- fluorite-type SnO2: DFT (PBEsol) (remark: doubtful) Poisson's ratio (Voigt–Reuss–Hill average) 0.363; vs measured: SnO2 (P42/mnm): Poisson's ratio 0.29 (298 K)
- zinc-blende CdTe [F-43m], on the lattice of HgTe: WC Poisson's ratio (Voigt–Reuss–Hill average) 0.330, longitudinal wave velocity of the polycrystalline aggregate 3.162 km/s, transverse sound velocity vt of the polycrystalline aggregate 1.594 km/s, θD from elastic constants 163.3 K; vs measured: unstrained CdTe (cubic, F-43m): Debye temperature 160 K; unstrained CdTe (zincblende, F-43m): Poisson's ratio 0.41, longitudinal speed of sound 3.4 km/s (300 K), transverse speed of sound 1.7 km/s (300 K)
- zincblende AlSb: rev-vdW-DF2 Poisson's ratio (Voigt–Reuss–Hill average) 0.254, HV (empirical estimate) 4.359 GPa, longitudinal wave velocity of the polycrystalline aggregate 4.627 km/s, transverse sound velocity vt of the polycrystalline aggregate 2.657 km/s, θD from elastic constants 282.1 K; vs measured: Poisson's ratio 0.26 (polycrystal, 298 K), Knoop hardness 400 kgf/mm², longitudinal speed of sound 4.85 km/s (298 K), transverse speed of sound 2.84 km/s, Debye temperature 292 K (zincblende, 300 K)
- SnSc3Ge [Pm-3m]: DFT (PBE) Poisson's ratio (Voigt–Reuss–Hill average) 0.251, longitudinal wave velocity of the polycrystalline aggregate 5.207 km/s, transverse sound velocity vt of the polycrystalline aggregate 3.002 km/s, θD from elastic constants 337.7 K